Computed values

Neutral antisite La on the Sr sublattice (La_Sr) in SrLaTi₂O₆ (strontium lanthanum titanium oxide) in Pmn2₁ (40-atom supercell, elemental reference states) was studied in OFR2 (remark: doubtful: it includes the strain energy of another functional's geometry), where its formation energy equals -0.32 eV. Cu substituting for Zn (site 3 of 3) in Ag2CdZn3Ga2S8 in P1 (1 in 6) was studied in r2SCAN, where its net spin moment of the cell equals 1 μB and its largest spin moment on one atom equals 0.341 μB. LaCu₂Bi₂S₂O₄ in I4/mmm was studied in r2SCAN+D3(BJ), where its lattice constant a equals 3.918 Å and its lattice constant c equals 23.64 Å. A neutral N vacancy defect (Vac_N) (site 3 of 8) in GaAl₄B₃N₈ in Cm (32 atoms per supercell) was studied in r2SCAN, where its net spin moment of the cell equals 1 μB and its largest spin moment on one atom equals 0.058 μB. Within HISS, a neutral As-on-Sb antisite (site 1 of 3) in In3AlAsSb3 in P3m1 (32-atom cell) is found to have a density of states within about 0.4 eV of the Fermi level of 0.026 states/eV per atom. The (110) face of Sr₄O₃F₂ in C2/m (10.2 Å slab) was studied in PET-OMat-S (machine-learned potential), where its surface energy equals 1.06 J/m2. the Rh-Pt-Ni-Ga compound RhPtNiGa in F4̄3m was studied in HSE06 (remark: doubtful: the cells may be in different spin or electronic states, so their differences needn't come from the stated change), where its net magnetic moment equals 0.33 μB/atom. Within PBEsol, a W-on-Mo substitution (W_Mo) in A15 Mo₃Ge (on 1 of 24 sublattice sites) is found to have a density of states within about 0.4 eV of the Fermi level of 0.500 states/eV per atom. Within MACE-MPA-0 (machine-learned potential), the (101̄0) face of Ni-Cu-Al compound NiCuAl₄ in P3̄m1 (4.9 Å slab) is found to have a surface energy of 1.05 J/m2. The (100) face of LaCo₂SiP in I4mm (3.9 Å slab) was studied in PBEsol, where its work function equals 3.92 eV. Within optB88-vdW, the (010) face of Y₆CoBr₁₀ (yttrium cobalt bromide) in P1̄ (8.0 Å slab) is found to have a density of states within about 0.2 eV of the Fermi level of 0.355 states/eV per atom and a largest spin moment on one atom of 0.000 μB. Within PET-OMat-S (machine-learned potential), the Au-Cu-In compound Au₆Cu₅In in P2/m is found to have a volume of 15.8 Å³/atom. The (100) face of AcHO₂ in P2₁/m (13.0 Å slab) was studied in SevenNet-0 (machine-learned potential), where its surface energy equals 0.42 J/m2. ZrReS₄ (zirconium rhenium sulfide) in C2/m was studied in rVV10, where its lowest optical phonon at the zone centre (negative if imaginary) equals -47.19 cm⁻¹. A neutral Mo vacancy in Nb2MoCN2 in P3m1 (24-atom cell, from the pure elements) was studied in PBEsol, where its formation energy equals 5.44 eV. A neutral Sr vacancy defect (Vac_Sr) in Sr-Mg-Sn compound SrMg₆Sn₂ in P4/mmm (36 atoms per supercell) was studied in r2SCAN, where its mean outward shift of the defect site's first shell of neighbours equals -0.032 Å and its largest shift of a host atom equals 0.055 Å. Within PBEsol, a thin film exposing the (100) face of Sr-Mg-Ag compound SrMg₂Ag₄ (ca. 11 Å thick, in the ordered crystal's own setting, outermost Ag sites occupied by Au) is found to have a mean distance to the nearest neighbour of 2.815 Å, a height between the outermost atoms of 9.553 Å and a distance from a replaced site to the nearest atom of the rest of the film of 2.698 Å. Within HSE06, the (112̄0) face of TiSiC₂ in P3m1 (4.9 Å slab) is found to have a theoretical smallest direct gap of 1.273 eV. The (112̄0) face of BaRh₂Sb (barium rhodium antimonide) in R3̄m (4.5 Å slab) was studied in v2-sregTM, where its density of states within about 0.2 eV of the Fermi level equals 0.918 states/eV per atom. Within PBEsol, F substituting for O (next to 1 Ga and 1 Nb) in Ba2GaNbO6 in P4/mmm (1 in 24) (remark: doubtful) is found to have a net spin moment of the cell of 0.111 μB and a largest spin moment on one atom of 0.013 μB. Fe2Co5NiPd4 in Cm was studied in HSE06 (remark: doubtful: the cells may be in different spin or electronic states, so their differences needn't come from the stated change), where its density of states within about 0.4 eV of the Fermi level equals 0.314 states/eV per atom and its spin polarisation near the Fermi level equals -35.91 %. A neutral Ge vacancy defect (Vac_Ge) (next to 1 Mo, 5 Si and 4 W) in ordered W₀.₇₅Mo₀.₂₅GeSi in P4mm (48-atom supercell, elemental reference states) was studied in r2SCAN+SOC (remark: doubtful: it includes the strain energy of another functional's geometry), where its formation energy equals 1.63 eV. Within r2SCAN, the (101) face of Ta-V-Mn compound TaV₂Mn₃ in P4/mmm (8.3 Å slab) is found to have a mean distance to the nearest neighbour of 2.386 Å, a distance between the film's outermost nuclei of 6.960 Å and a shortest distance between two atoms of 2.246 Å. Ca₄Ni₄OF₂₃ in P1 was studied in PBEsol, where its largest spin moment on one atom equals 0.738 μB.